{"compound": "CaBePF", "space_group": "R-3m", "system": "carriers: holes", "method": "HSE06", "remark": "or more", "largest principal hole effective mass (HSE06) [m0]": 50}
{"compound": "ThGeTe", "space_group": "#44", "method": "r²SCAN", "enthalpy of formation [eV per atom]": -1.14}
{"compound": "YPbO", "space_group": "#129", "method": "r²SCAN", "modulus of rigidity [GPa]": 32, "modulus of elasticity [GPa]": 84}
{"compound": "WSn2O5", "space_group": "#12", "system": "substitutional N on the O site (NO)", "method": "the study of a defect (r2SCAN+rVV10, against HSE06's band edges, with one trapped carrier's self-interaction removed)", "defect formation energy for a midgap Fermi level, minimized over the allowed atomic chemical potentials [eV]": 1.13}
{"compound": "Na5Fe4As5O24Se", "space_group": "#120", "method": "r2SCAN+rVV10", "modulus of rigidity [GPa]": 54, "modulus of elasticity [GPa]": 138}
{"compound": "ScMg4Ca6LiS12", "space_group": "#5", "method": "r2SCAN+rVV10", "enthalpy of formation [eV per atom]": -2.12}
{"compound": "NbBiNaCs4O3", "space_group": "#36", "method": "r2SCAN+rVV10", "ρ [g/cm³]": 3.99, "energy relative to competing phases [meV/atom]": 178, "atomization energy per atom [eV per atom]": 3.73, "N(E_F) [per eV per atom]": 0.42}
{"compound": "Ca10VO24P5F2", "space_group": "#6", "method": "HSE06", "theoretical minimum direct band gap [eV]": 5.65}
{"compound": "Sr10AgO26P6", "space_group": "#147", "method": "r²SCAN", "remark": "the magnetic order is undecided", "largest atomic magnetic moment [μB]": 0.34, "net magnetization [T]": 0.02, "min(E_non-FM) − E_FM [meV per magnetic atom]": 0.0}
{"compound": "AlIn2RbCs2Se6", "space_group": "#140", "method": "r2SCAN+rVV10", "net magnetic moment μ [μB per atom]": 0.00}
{"compound": "Mo4Ti3Zr3Te3Se7S10", "space_group": "#143", "method": "r²SCAN", "volume [Å³/atom]": 24.0}
{"compound": "Pt54RhRu5Er20", "space_group": "#79", "system": "interstitial C atom (C_i)", "method": "r²SCAN", "C–host binding energy for a single guest atom [eV]": 0.18, "V(host + one C atom) − V(host) [Å^3]": 7.5}
{"compound": "La2C3N6", "space_group": "#167", "method": "HSE06", "theoretical minimum direct band gap [eV]": 5.00, "theoretical band gap with SOC [eV]": 4.94, "ρ [g/cm³]": 3.11, "energy relative to competing phases [meV/atom]": 21}
{"compound": "Sn2In4Cu2Ni (0001)", "space_group": "#164", "system": "slab: large", "method": "r²SCAN", "COOH adsorption energy using the regularized-restored SCAN (r²SCAN) functional [eV]": -0.37, "HCOO adsorption energy using the regularized-restored SCAN (r²SCAN) functional [eV]": -1.28, "r2SCAN adsorption energy difference (COOH minus HCOO) [eV]": 0.91}
{"compound": "Ga2ZnMgAgNaS6", "space_group": "#5", "method": "HSE06", "theoretical minimum direct band gap [eV]": 2.80, "ρ [g/cm³]": 3.46}
{"compound": "InLi6N3", "space_group": "#2", "method": "r2SCANh", "theoretical band-gap energy [eV]": 1.86}